Computed values

According to ωB97M-V/SMD//B3LYP-D4, the second transition state in the aqueous cleavage of the Si-F bond of Si(SiH3)3-F (a cluster model of silicon after a halogen's etch) by water (3 further explicit waters, in pure water, associative path; at this point: Si-F breaks and 2 H transfers) has a Si-F Wiberg bond order (bond to the leaving group) of 0.20, an intrinsic atomic orbital charge on the central Si of 0.63 e and an intrinsic atomic orbital charge on the leaving F of -0.68 e.
According to ωB97M-V/SMD//B3LYP-D4, the first transition state in the aqueous cleavage of the Si-F bond of Si(OSiH3)3-F (a cluster model of fluorinated SiO2) by water (helped by NH4⁺) (3 further explicit waters, etchant at 1 mol/L, associative path; at this point: Si-O forms) has a Si-F Wiberg bond order (bond to the leaving group) of 0.56, an intrinsic atomic orbital charge on the central Si of 1.95 e, an intrinsic atomic orbital charge on the leaving F of -0.61 e and a Si-O Wiberg bond order (forming bond) of 0.21.
At the ωB97M-V/SMD//B3LYP-D4 level, the second intermediate in the aqueous cleavage of the Si-F bond of Si(OH)3-F by water (helped by F⁻) (3 further explicit waters, etchant at 1 mol/L, associative path; at this point: adduct) shows a Si-F Wiberg bond order (bond to the leaving group) of 0.47, an intrinsic atomic orbital charge on the central Si of 1.91 e and an intrinsic atomic orbital charge on the leaving F of -0.67 e.
According to ωB97M-V/SMD//B3LYP-D4, the first intermediate in the aqueous cleavage of the Si-F bond of Si(OSiH3)3-F (a cluster model of fluorinated SiO2) by water (3 further explicit waters, in pure water, associative path; at this point: adduct) has a Si-F Wiberg bond order (bond to the leaving group) of 0.48, an intrinsic atomic orbital charge on the central Si of 1.91 e and an intrinsic atomic orbital charge on the leaving F of -0.61 e.
At the ωB97M-V/SMD//B3LYP-D4 level, the second transition state in the aqueous cleavage of the Si-F bond of Si(OSiH3)3-F (a cluster model of fluorinated SiO2) by water (helped by NH4⁺) (3 further explicit waters, etchant at 1 mol/L, associative path; at this point: H transfer) shows a Si-F Wiberg bond order (bond to the leaving group) of 0.47, an intrinsic atomic orbital charge on the central Si of 1.90 e and an intrinsic atomic orbital charge on the leaving F of -0.62 e.
At the ωB97M-V/SMD//B3LYP-D4 level, the second transition state in the aqueous cleavage of the Si-F bond of Si(OH)3-F by water (helped by H3PO4) (3 further explicit waters, etchant at 1 mol/L, associative path; at this point: H transfer) shows a Si-F Wiberg bond order (bond to the leaving group) of 0.52, an intrinsic atomic orbital charge on the central Si of 1.92 e and an intrinsic atomic orbital charge on the leaving F of -0.64 e.
At the ωB97M-V/SMD//B3LYP-D4 level, the transition state in the aqueous cleavage of the Si-F bond of Si(SiH3)3-F (a cluster model of silicon after a halogen's etch) by water (helped by H3PO4) (3 further explicit waters, etchant at 1 mol/L, direct path with no adduct; at this point: Si-O forms, Si-F breaks and 4 H transfers) shows a Si-F Wiberg bond order (bond to the leaving group) of 0.21, an intrinsic atomic orbital charge on the central Si of 0.47 e, an intrinsic atomic orbital charge on the leaving F of -0.62 e and a Si-O Wiberg bond order (forming bond) of 0.49.
According to ωB97M-V/SMD//B3LYP-D4, the first transition state in the aqueous cleavage of the Si-F bond of SiF3-F by H3PO4 (3 further explicit waters, etchant at 1 mol/L, associative path; at this point: Si-O forms and H transfer) has a Si-F Wiberg bond order (bond to the leaving group) of 0.66, an intrinsic atomic orbital charge on the central Si of 2.13 e, an intrinsic atomic orbital charge on the leaving F of -0.57 e and a Si-O Wiberg bond order (forming bond) of 0.24.
At the ωB97M-V/SMD//B3LYP-D4 level, the transition state in the aqueous cleavage of the Si-F bond of Si(SiH3)3-F (a cluster model of silicon after a halogen's etch) by water (helped by NH4⁺) (3 further explicit waters, etchant at 1 mol/L, direct path with no adduct; at this point: Si-O forms, Si-F breaks and 4 H transfers) shows a Si-F Wiberg bond order (bond to the leaving group) of 0.21, an intrinsic atomic orbital charge on the central Si of 0.48 e, an intrinsic atomic orbital charge on the leaving F of -0.65 e and a Si-O Wiberg bond order (forming bond) of 0.53.
According to ωB97M-V/SMD//B3LYP-D4, the third transition state in the aqueous cleavage of the Si-F bond of Si(OSiH3)2(OH)-F (a cluster model of fluorinated SiO2) by water (3 further explicit waters, in pure water, associative path; at this point: Si-F breaks and 2 H transfers) has a Si-F Wiberg bond order (bond to the leaving group) of 0.24, an intrinsic atomic orbital charge on the central Si of 1.90 e and an intrinsic atomic orbital charge on the leaving F of -0.62 e.
According to ωB97M-V/SMD//B3LYP-D4, Si(OH)$_2$F-F (solvent: water) (before any attack on the bond shown by the dash) has a Si-F Wiberg bond order (bond to the leaving group) of 0.64, an intrinsic atomic orbital charge on the central Si of 2.09 e, an intrinsic atomic orbital charge on the leaving F of -0.58 e, a HOMO energy of -12.436 eV and a LUMO energy (may be a diffuse state) of 0.574 eV.
At the ωB97M-V/SMD//B3LYP-D4 level, the first transition state in the aqueous cleavage of the Si-F bond of SiH(SiH3)2-F (a cluster model of silicon after a halogen's etch) by OH⁻ (3 further explicit waters, etchant at 1 mol/L, associative path; at this point: Si-O forms and 2 H transfers) shows a Si-F Wiberg bond order (bond to the leaving group) of 0.53, an intrinsic atomic orbital charge on the central Si of 0.72 e, an intrinsic atomic orbital charge on the leaving F of -0.63 e and a Si-O Wiberg bond order (forming bond) of 0.14.
At the ωB97M-V/SMD//B3LYP-D4 level, the second transition state in the aqueous cleavage of the Si-F bond of SiH(SiH3)2-F (a cluster model of silicon after a halogen's etch) by OH⁻ (3 further explicit waters, etchant at 1 mol/L, associative path; at this point: Si-F breaks) shows a Si-F Wiberg bond order (bond to the leaving group) of 0.20, an intrinsic atomic orbital charge on the central Si of 0.76 e and an intrinsic atomic orbital charge on the leaving F of -0.69 e.
At the ωB97M-V/SMD//B3LYP-D4 level, the second transition state in the aqueous cleavage of the Si-F bond of Si(OH)3-F by water (helped by HF) (3 further explicit waters, etchant at 1 mol/L, associative path; at this point: Si-F breaks and H transfer) shows a Si-F Wiberg bond order (bond to the leaving group) of 0.24, an intrinsic atomic orbital charge on the central Si of 1.91 e and an intrinsic atomic orbital charge on the leaving F of -0.62 e.
At the ωB97M-V/SMD//B3LYP-D4 level, the second transition state in the aqueous cleavage of the Si-F bond of Si(OSiH3)3-F (a cluster model of fluorinated SiO2) by H3PO4 (3 further explicit waters, etchant at 1 mol/L, associative path; at this point: Si-F breaks and H transfer) shows a Si-F Wiberg bond order (bond to the leaving group) of 0.25, an intrinsic atomic orbital charge on the central Si of 1.90 e and an intrinsic atomic orbital charge on the leaving F of -0.59 e.
According to ωB97M-V/SMD//B3LYP-D4, the second transition state in the aqueous cleavage of the Si-F bond of SiH(SiH3)2-F (a cluster model of silicon after a halogen's etch) by acid hydrolysis with H3O⁺ (3 further explicit waters, etchant at 1 mol/L, associative path; at this point: Si-F breaks and 2 H transfers) has a Si-F Wiberg bond order (bond to the leaving group) of 0.16, an intrinsic atomic orbital charge on the central Si of 0.59 e and an intrinsic atomic orbital charge on the leaving F of -0.56 e.
According to ωB97M-V/SMD//B3LYP-D4, the first intermediate in the aqueous cleavage of the Si-F bond of Si(OH)3-F by water (helped by NH4⁺) (3 further explicit waters, etchant at 1 mol/L, associative path; at this point: adduct) has a Si-F Wiberg bond order (bond to the leaving group) of 0.52, an intrinsic atomic orbital charge on the central Si of 1.93 e and an intrinsic atomic orbital charge on the leaving F of -0.64 e.
According to ωB97M-V/SMD//B3LYP-D4, the intermediate in the aqueous cleavage of the Si-F bond of Si(OSiH3)3-F (a cluster model of fluorinated SiO2) by acid hydrolysis with H3O⁺ (3 further explicit waters, etchant at 1 mol/L, associative path; at this point: adduct) has a Si-F Wiberg bond order (bond to the leaving group) of 0.53, an intrinsic atomic orbital charge on the central Si of 1.92 e and an intrinsic atomic orbital charge on the leaving F of -0.61 e.
According to ωB97M-V/SMD//B3LYP-D4, the first transition state in the aqueous cleavage of the Si-F bond of Si(OSiH3)(OH)2-F (a cluster model of fluorinated SiO2) by water (3 further explicit waters, in pure water, associative path; at this point: Si-O forms) has a Si-F Wiberg bond order (bond to the leaving group) of 0.55, an intrinsic atomic orbital charge on the central Si of 1.95 e, an intrinsic atomic orbital charge on the leaving F of -0.62 e and a Si-O Wiberg bond order (forming bond) of 0.23.
At the ωB97M-V/SMD//B3LYP-D4 level, the first intermediate in the aqueous cleavage of the Si-F bond of Si(OH)2F-F by acid hydrolysis with H3O⁺ (3 further explicit waters, etchant at 1 mol/L, associative path; at this point: adduct) shows a Si-F Wiberg bond order (bond to the leaving group) of 0.60, an intrinsic atomic orbital charge on the central Si of 2.00 e and an intrinsic atomic orbital charge on the leaving F of -0.60 e.
At the ωB97M-V/SMD//B3LYP-D4 level, the first transition state in the aqueous cleavage of the Si-F bond of Si(SiH3)3-F (a cluster model of silicon after a halogen's etch) by NH3 (3 further explicit waters, etchant at 1 mol/L, associative path; at this point: Si-N forms) shows a Si-F Wiberg bond order (bond to the leaving group) of 0.57, an intrinsic atomic orbital charge on the central Si of 0.54 e and an intrinsic atomic orbital charge on the leaving F of -0.60 e.